DFT results

formula & case & method & remark & d$_{TS}$(Si–N), reacting atoms [angstrom] & d$_{TS}$(Hf–O), reacting atoms [angstrom] & d$_{TS}$(Si–O), reacting atoms [angstrom] & d$_{TS}$(Hf–N), reacting atoms [angstrom] \\
\hline
amorphous SiO2 with 4.1 OH per nm² & reaction O-[C2H6ClSi]* + Hf(NMe2)4 → O-Hf(NMe2)3* + [C2H6ClSi]NMe2 (Hf(NMe2)4 = tetrakis(dimethylamido)hafnium) at a full inhibitor layer of dichlorodimethylsilane (bound by SiMe2Cl2 + H* → SiC2H6Cl* + HCl; 2.8 per nm²), 1.45 nm² cell & r2SCAN+rVV10 & an unconfirmed saddle; one patch of a glass that a learned potential made; the slab has a lower form & 2.85 & 2.96 & 1.75 & 2.09 \\